a-WO3 surface (4.1 OH nm⁻²) representing the native oxide of tungsten, reaction O-[C5H13O2Si]* + Hf(NMe2)4 → O-Hf(NMe2)3* + [C5H13O2Si]NMe2 (Hf(NMe2)4 = tetrakis(dimethylamido)hafnium) at a full inhibitor layer of trimethoxy(propyl)silane (bound by Si(nPr)(OMe)3 + H* → SiC5H13O2* + CH4O; 2.0 per nm²), less one molecule per cell,, 1.46 nm² slab cell, gas phase at 10 Pa
functional: transition-state theory on r2SCAN+rVV10
remark: not checked against measurements; from a constrained structure, not a true saddle; one patch of a glass that a learned potential made; the separated products may be too high; with estimated vibrations
log10(r_net / s⁻¹) per site at 150 °C, competing reactions neglected: -11.7
log10(r_net / s⁻¹) per site at 250 °C, competing reactions neglected: -10.5
log10(r_net / s⁻¹) per site at 350 °C, competing reactions neglected: -9.7

amorphous indium gallium zinc oxide with an atomic ratio of In:Ga:Zn = 5:1:3, Ga atom (bonded to 4 O; 3.81 Å from the defect) at an O vacancy (charge +2; the missing O was bonded to 3 In and 1 Zn; nearest metals In at 2.3 Å, In at 2.3 Å, Zn at 2.6 Å, In at 2.6 Å and In at 3.7 Å)
functional: HSE06 on r2SCAN geometries
remark: such values missed their lab check; a learned potential made the glass
gallium-71 quadrupolar coupling C_Q: 13.0 MHz

diffusion of Ga along the Σ9 (221)[1-10] symmetric tilt grain boundary of fcc Au
functional: RPBE
remark: the same calculation in r2SCAN missed its lab check
substitutional gallium energy relative to the most stable gallium state there: 0.00 eV
relative stability of the Ga_Au–V_Au pair (energy above the most stable Ga state there): 0.22 eV
ΔE_int for Ga (interstitial or interstitialcy, relative to the most stable Ga state there): 0.16 eV

Si3N4(0001) (β phase, NH2: 6.0 nm⁻², NH: 6.0 nm⁻²), surface N atom (bonded to 3 H and Si; donating an H bond to Cl, donating an H bond to N; level with the adsorbate-free surface's top heavy atom) beside reacted HCl (split into Cl (with no bond to the surface) and H (on N)), surface coverage 0.67 nm⁻²
functional: r2SCAN+rVV10
remark: other products may be lower
min. N-H bond distance: 1.02 angstrom
longest N–H bond: 1.07 angstrom
interatomic distance between bonded N and Si atoms: 1.84 angstrom
length of the hydrogen bond donated to nitrogen, measured between H and the acceptor: 2.10 angstrom
length of the hydrogen bond donated to chlorine, measured between H and the acceptor: 1.93 angstrom

bare (110) face of tungsten, reaction [C5H4N]* + Mo(PhEt)2 → [C5H4N]Mo(PhEt)* + PhEt (Mo(PhEt)2 = bis(ethylbenzene)molybdenum) at a full inhibitor layer of pyridine (bound by pyridine → C5H4N* + ½ H2; 4.7 per nm²), less one molecule per cell,, 1.48 nm² slab cell, gas phase at 10 Pa
functional: transition-state theory on r2SCAN+rVV10
remark: not checked against measurements; from a constrained structure, not a true saddle; the top may be a constrained point on the way into the layer; with estimated vibrations
log10 A (s⁻¹), reaction from the adsorbed state, 250 °C: 11.6
log k (base 10, k in s⁻¹) for the surface reaction from the adsorbed state at 250 °C: -11.0

hydroxylated alpha-phase Al2O3 (0001) with 15.3 × 10¹⁴ bridging OH groups per cm², O atom (in C2F3O2; bonded to C; accepting an H bond from O) of the adsorbed product of the step OH* + CF3COOH → O2CCF3* + H2O, surface coverage 0.73 nm⁻²
functional: PBEsol ΔSCF on r2SCAN+rVV10 geometries
remark: its lab check passed, but had no case like this; the product may have lower forms; less sure, as electrons probably drifted into a level that the hole pulls down
O 1s binding energy (referenced to the vacuum level of the adsorbate-free surface, calibrated to one measured line): 536.36 eV
O 1s core-level shift with respect to the substrate line: 2.02 eV

a-InGaZnO4 obtained at a quenching rate of 270 K ps⁻¹, Ga atom (bonded to 4 O; 3.82 Å from the defect) at an O vacancy (charge +2; the missing O was bonded to 2 In and 1 Ga; nearest metals In at 2.6 Å, In at 2.6 Å, Zn at 2.8 Å, In at 2.9 Å and Ga at 3.1 Å)
functional: HSE06 on r2SCAN geometries
remark: such values missed their lab check; a learned potential made the glass
gallium-71 quadrupolar coupling C_Q: 18.9 MHz

trisilylamine adsorbed on 4H-SiC(0001), with one H on each top Si atom, intact molecule, surface coverage 1.02 nm^-2
functional: rev-vdW-DF2//r2SCAN+rVV10
remark: not checked against measurements
ΔE_ads (negative means binding): -0.36 eV

perovskite-phase BaTiO3 with 1 yttrium and 1 tantalum co-substituted for titanium in every 8 formula units, most favorable arrangement found, cell and ions relaxed, space group Cm (No. 8), referred to pseudo-cubic axes a ≤ b ≤ c
functional: DFT-PBEsol
remark: not checked against measurements
cell length a: 4.026 angstrom
b lattice parameter: 4.026 angstrom
length of lattice vector c: 4.131 angstrom
V per formula unit: 66.95 Å^3
average bond angle at the anions bridging octahedra: 171.6 deg
max. cell-angle deviation from 90°: 0.2 deg

the reaction Al(CH3CH(CH2)CH3)2(Cp)* → Al(CH3CH(CH2)CH3)2* + (Cp)* on Al-terminated Al3Ti(110)
functional: r2SCAN+rVV10//rev-vdW-DF2
remark: the same calculation in rev-vdW-DF2 missed its lab check
barrier height from the adsorbed reactant to the transition state: 0.31 eV
transition-state energy relative to the gas-phase reactant: -0.54 eV

clean (001) surface of C54-TiSi2, reaction Ru(chd)(CO)3 → Ru(chd)(CO)2* + CO* (with further changes of bonds; Ru(chd)(CO)3 = tricarbonyl(1,3-cyclohexadiene)ruthenium), 1.57 nm² slab cell, gas phase at 10 Pa
functional: transition-state theory on rev-vdW-DF2//r2SCAN+rVV10
remark: this method missed its lab check on sticking probabilities; other bonds change too; the slab has a lower form; with estimated vibrations
log10 of the rate constant of the reverse reaction in s⁻¹ at 250 °C: 1.3
decadic logarithm of the reaction probability per incident molecule at 250 °C: 0.0

clean Cu2O(111) surface, ordered monolayer of the amine C18H39N (R-NH2 → RNH2*, R = octadecyl)
functional: rev-vdW-DF2
remark: this kind of calculation missed its lab check; a non-stoichiometric surface may be more stable; at one density or more, not every molecule is bonded to the surface; at one density or more, includes a rearrangement of the surface
most favorable packing density by energy per molecule (3.23 or 4.84): 3.23 molecules/nm²

adsorbate-free Rh (111) facet, C atom (bonded to 3 H and C; one of 2 alike) of intact adsorbed Ru(EtCp)2, surface coverage 1.01 nm⁻²
functional: PBEsol ΔSCF on r2SCAN+rVV10 geometries
remark: not checked against measurements; partly dissociated, with a bond stretched by over 18%
core-level C 1s binding-energy shift (relative to C bonded to 3 H and C in gaseous Ru(EtCp)2, after adding the adsorbate-free surface's work function): -0.76 eV

gas-phase ion-pair formation e⁻ + MnCp → Mn⁺ + Cp⁻ + e⁻
functional: ωB97M-V//ωB97X-D3(BJ)
remark: not checked against measurements
thermochemical threshold at 0 K: 7.97 eV

gas-phase reaction SnCl3(hmds) → SnCl3 + hmds, hmds: bis(trimethylsilyl)amido
functional: a collision-limit estimate on r2SCAN-D4//PBE0-D3(BJ)
remark: not checked against measurements
upper bound on log10(k∞/s⁻¹) at 200 °C: -11.4
upper bound on log10(k∞/s⁻¹) at 300 °C: -5.7
upper bound on log10(k∞/s⁻¹) at 400 °C: -1.7

a 5-layer stack of WSe2 in AbA BcB CaC AcA CbC stacking, sites lettered from the bottom, anions in capitals
functional: r2SCAN+rVV10
a (constrained to the monolayer lattice constant aML): 3.303 angstrom

Ga2O3 [C2/m], β-gallia-type structure, axes b < c < a, β = 104°, in tension along [100], other stresses relaxed
functional: DFT-r2SCAN
minimum phonon frequency over q-points commensurate with a small supercell at a tensile strain of 10% (excluding acoustic modes at Γ, imaginary given as negative): 2.47 THz

wurtzite-structure ZnO with 50% of its cation sites occupied by Mg, fully relaxed, one Zn24Mg24O48 SQS, lowest unconstrained polarization switching pathway found for 48 f.u.
functional: HSE06 on r2SCAN+rVV10 geometries
computed bandgap energy (at the transition state): 3.77 eV

N/Ge(100), coverage 12.5 N nm⁻², adsorbed on the clean p(2×2) buckled-dimer reconstruction, reaction NH3(g) → N(surface) + 3/2 H2(g), cell area 1.28 nm²
functional: r2SCAN+rVV10
remark: this method missed its lab check on metals; a rebuilt layer, which a real surface needn't reach
mean energy of reaction for building up this coverage from zero: 1.02 eV

the gas-phase dissociative ionization e⁻ + PbOF2 → PbOF⁺ + F + 2 e⁻
functional: CCSD(T)//ωB97X-D3(BJ)
remark: not checked against measurements; a ground state's spin is unsure
thermochemical threshold at 0 K: 12.18 eV

amorphous indium gallium zinc oxide with an atomic ratio of In:Ga:Zn = 3:1:2, O atom (bonded to 2 In and 2 Zn; 3.56 Å from the defect) at an O vacancy holding two H (charge +2; as one H on metal and a hydroxyl; the missing O was bonded to 2 In and 1 Ga; nearest metals In at 2.1 Å, In at 2.4 Å, Ga at 2.4 Å, Ga at 3.2 Å and Zn at 3.5 Å)
functional: DFT-r2SCAN
remark: such values missed their lab check; a learned potential made the glass; the sign means little, as η is near 1
¹⁷O NMR quadrupolar coupling parameter C_Q: 3.05 MHz
asymmetry ηQ of the quadrupole coupling tensor: 0.94

wurtzite AlN [P63mc], Ga migration by the interstitial mechanism, path: the lowest for long-range travel within one plane, charge +3
functional: DFT-r2SCAN
remark: a rival form or path lies close; not checked against measurements
migration volume (positive if pressure raises the barrier): 5.6 Å^3
rate of change of the diffusion barrier with equibiaxial tensile strain in the (001) plane: -35 meV/%
lowest (signed) strain coefficient of the migration energy among orientations, under uniaxial tension along [100]: -33 meV/%
maximum strain derivative of the migration barrier over orientations, uniaxial stress along [100] (tensile strain positive): 20 meV/%

molybdenum vacancy in an isolated 2H-phase MoS2 monolayer stretched biaxially by 4%
functional: rev-vdW-DF2
remark: not checked against measurements
formation energy for charge state q = 0, with μ_Mo from body-centered cubic Mo: 6.44 eV
E_f (q = 0, Mo-rich): 6.44 eV
E_f (q = 0, S-rich): 3.90 eV

m-HfO2, N_{i}–N_{i} pair, charge +1, spin 1/2, about C1 symmetry, nucleus: N with 1 N at 1.31 Å, 1 O at 1.38 Å and 3 Hf at 2.12 to 2.87 Å, part of the defect and with the most spin
functional: r2SCAN on HSE06 geometries
remark: this charge is never the stable one
CQ(¹⁴N): 5.48 MHz
spin density integrated over the atom's Voronoi cell: 0.359 electrons